[DFT-r2SCAN] silver metagermanate (space group #19): E_f = -0.98 eV/atom
[DFT-r2SCAN] GaSiO3 (space group #15): E_f = -2.46 eV/atom
[r2SCAN+rVV10] Ti4SnSe8 (space group #166): E_f = -1.17 eV/atom
[DFT-r2SCAN] Ti2CuIn (space group #123): E_f = -0.17 eV/atom
[DFT-HSE06] TbMoO4Cl (space group C2/m): E_f = -2.58 eV/atom
[revTPSS] Ca3AgZn (space group #11): E_f = -0.16 eV/atom
[r2SCAN+rVV10] RbSeO2F (space group #62): E_f = -1.69 eV/atom
[DFT-r2SCAN] Ga4SnSb2Se (space group #82): E_f = -0.23 eV/atom
[DFT-r2SCAN] Pt5InP (space group #123): E_f = -0.51 eV/atom
[DFT-r2SCAN] RbErZnSe3 (space group #63): E_f = -1.64 eV/atom
[DFT-r2SCAN] rock-salt zirconium monoarsenide: E_f = -1.27 eV/atom
[DFT-r2SCAN] Ce2FeRu3 (space group #166): E_f = -0.28 eV/atom
[DFT-r2SCAN] Er3Pt2Si3 (space group #63): E_f = -1.22 eV/atom
[DFT-r2SCAN] CrIrO4 (space group #109): E_f = -1.57 eV/atom
[DFT-r2SCAN] Ca8Fe3N8 (space group #12): E_f = -0.92 eV/atom
[DFT-r2SCAN] PrCuZn (space group #62): E_f = -0.28 eV/atom